Calculated properties

Q: What does DFT-HSE06 give for Cr2BaAsO10 [P-1]?
A: The calculated band-gap energy is 4.1 eV.

Q: What does DFT-r2SCAN give for PtPd9V2 [P4/mmm]?
A: The volume per atom is 15 Å³/atom.

Q: What does DFT-r2SCAN give for RuNiMg2Sb2 [Ibam]?
A: The elastic constant C44 is 28.6 GPa, the elastic constant C55 is 56.3 GPa and the elastic constant C66 is 24.0 GPa.

Task: estimate the DFT-r2SCAN result for BiSr2K3O6 [C2/m].
Answer: hull distance 0.0 meV/atom, cohesive energy per atom 4.12 eV atom⁻¹, mass density 4.79 g cm⁻³ and ΔE_f with SOC -1.956 eV atom⁻¹

Task: estimate the DFT-r2SCAN result for Rb2MnH6 [Fm-3m].
Answer: hull distance 0.0 meV/atom, cohesive energy per atom 2.29 eV atom⁻¹ and mass density 2.49 g cm⁻³

Q: What does DFT-r2SCAN give for FeW2V5 [I4/mmm]?
A: The mean Bader charge on vanadium atoms is 0.56 e, the mean Bader charge on tungsten atoms is -0.90 e and the mean Bader charge on iron atoms is -0.99 e.

Q: What does DFT-r2SCAN give for PdZr2Sb [P2_1/m]?
A: The 5p orbital population per Sb atom (occupied states) is 3.7 and the centroid of the occupied Sb 5p PDOS (E_F = 0) is -3.71 eV.

Task: estimate the DFT-r2SCAN result for Rh4BaGe6 [I-42m].
Answer: mean Bader atomic volume of barium 22.3 Å³, mean Bader atomic volume of rhodium 18.1 Å³ and mean Bader atomic volume of germanium 17.9 Å³

Q: What does r²SCAN+rVV10 give for LaSr4Te5 [I4/mmm]?
A: The 5d orbital population per La atom (occupied states) is 2.2, the 4f orbital population per La atom (occupied states) is 0.2, the centroid of the occupied La 4f PDOS (E_F = 0) is -2.46 eV, the 5s orbital population per Te atom (occupied states) is 1.8, the centroid of the occupied Te 5s PDOS (E_F = 0) is -11.93 eV and the 5p orbital population per Te atom (occupied states) is 5.2.

Task: estimate the r²SCAN+rVV10 result for PaK2Cl6 [C2/m].
Answer: magnitude of m_s(Pa) with SOC 0.85 Bohr magnetons and total spin moment M_spin with spin–orbit coupling (SOC) 0.94 μB per formula unit

Q: What does r²SCAN+rVV10 give for Ga2Mg2SeS4 [P-3m1]?
A: The volume per atom is 21 Å³/atom.

Task: estimate the DFT-r2SCAN result for Ga4IrRh2Ca [R-3m].
Answer: wavelength of the reflectance dip 420 nm and reflectivity at the bottom of the spectral dip 41 %

Task: estimate the DFT-r2SCAN result for IrNi6Co2 [C2/m].
Answer: N_3d(E_F) of Co in states/(eV·Co atom) 0.87, N_3d(E_F) of Ni in states/(eV·Ni atom) 0.78 and N_5d(E_F) of Ir in states/(eV·Ir atom) 0.63

Task: estimate the r²SCAN+rVV10 shifted to the HSE06 gap result for Tl2LiPSe4 [I-4].
Answer: refractive index perpendicular to the c axis at 589 nm 3.01 and n_c(589 nm) 2.90

Q: What does DFT-r2SCAN give for AgZn2Al [Pmmm]?
A: The reflectivity at 450 nm is 71 %, the reflectivity at 550 nm is 80 %, the reflectivity at 633 nm is 80 % and the reflectivity at 650 nm is 80 %.

Q: What does r²SCAN+rVV10 give for Bi4La5Te [Immm]?
A: The mean Bader atomic volume of lanthanum is 25.1 Å³, the mean Bader atomic volume of bismuth is 47.0 Å³ and the mean Bader atomic volume of tellurium is 44.6 Å³.

Task: estimate the r²SCAN+rVV10 shifted to the HSE06 gap result for C9H14ClNO4 [P-1].
Answer: n_∞ 1.69, optical permittivity ε_opt 2.84, n at 589 nm 1.72, birefringence Δn at long wavelengths 0.201, birefringence (λ = 589 nm) 0.226 and V-number 33

Task: estimate the DFT-HSE06 result for Cr9Ga3BaO19 [P6_3mc].
Answer: calculated minimum direct band gap 3.68 eV

Task: estimate the r²SCAN shifted to the HSE06 gap result for Ga2Rb2Sb2O7 [P-3m1].
Answer: refractive index perpendicular to the c axis at 589 nm 1.84 and n_c(589 nm) 1.77

Q: What does DFT-r2SCAN give for langasite-type NbAl3Ca3Si2O14?
A: The absolute value of the nuclear quadrupole coupling constant of aluminum is 6.65 MHz, the highest NQR transition frequency for Al is 1.99 MHz, the principal EFG component V_zz at the Nb site is -5.48 ×10²¹ V/m², the η_Q(Nb) is 0.00, the absolute value of the nuclear quadrupole coupling constant of niobium is 42.4 MHz and the highest NQR transition frequency for Nb is 7.07 MHz.

Task: estimate the r²SCAN+rVV10 result for Ta2ZrSe6 [C2/m].
Answer: reflectivity at 450 nm 22 %, reflectivity at 550 nm 38 %, reflectivity at 633 nm 45 % and reflectivity at 650 nm 46 %

Task: estimate the DFT-r2SCAN result for IrCrSrO6 [P312].
Answer: conduction-band effective mass parallel to the ab plane 2.2 m_0

Q: What does DFT-r2SCAN give for Zn4Pt4Ca3 [Immm]?
A: The DOS at E_F with SOC is 0.38 per eV per atom and the cohesive energy E_c including the spin-orbit interaction is 3.74 eV atom⁻¹.

Task: estimate the DFT-r2SCAN result for 119Sn Mössbauer spectroscopy of SnBiSr2O6 [P2_1/c].
Answer: isomer shift at Sn nuclei (CaSnO3 or SnO2 standard) 0.32 mm/s, quadrupolar splitting for Sn -0.11 mm/s, principal EFG component V_zz at the Sn site 1.34 ×10²¹ V/m² and η_Q(Sn) 0.34

Q: What does DFT-r2SCAN give for Sc6Te3Se2S [C2/m] (remark: metallic, and in good metals electrons carry most of the heat)?
A: The Pugh ratio (K/G) is 1.65, the compressional wave velocity is 5.11 km s⁻¹, the shear sound velocity is 2.96 km s⁻¹, the Debye-averaged speed of sound is 3.28 km s⁻¹, the Debye temperature is 347 K and the κ_min is 0.77 W/(m K).

Task: estimate the DFT-r2SCAN result for CrAg2Rb3Br9 [P-3m1].
Answer: ⟨μ_spin(Cr)⟩ including induced moments 3.94 Bohr magnetons

Q: What does DFT-r2SCAN give for Sc5MgAl6 [Immm]?
A: The elastic constant C44 is 93.0 GPa, the elastic constant C55 is 14.1 GPa and the elastic constant C66 is 94.7 GPa.

Q: What does DFT-r2SCAN give for SrZn12 [I4/mmm]?
A: The unscreened plasma frequency is 5.86 eV, the square root of the mean-square Fermi velocity is 9.35 ×10⁵ m/s, the ρ_0 × λ is 14.4 ×10⁻¹⁶ Ω m², the ħω_p,min is 4.99 eV, the ħω_p (max) is 7.29 eV and the electrical resistivity times electron mean free path (ρ·λ) for transport along the best axis is 10.3 ×10⁻¹⁶ Ω m².

Q: What does r²SCAN+rVV10 give for ZnHgSe2 [Pmn2_1]?
A: The formation energy per atom is -0.5 eV atom⁻¹.

Task: estimate the r²SCAN+rVV10 result for ZrTb2Rb2S6 [C2/m].
Answer: Zr–S nearest-neighbor distance 2.59 angstrom, Tb–S nearest-neighbor distance 2.74 angstrom and Rb–S nearest-neighbor distance 3.29 angstrom

Task: estimate the DFT-r2SCAN result for Mn2Si [Immm].
Answer: logarithmic derivative of the magnetic moment with respect to volume 1.41 and bulk modulus −V(∂P/∂V) 83.8 GPa

Task: estimate the DFT-r2SCAN result for Na2Pb(BO3)2 [R-3].
Answer: absolute value of the nuclear quadrupole coupling constant of oxygen 5.10 MHz and highest NQR transition frequency for O 1.35 MHz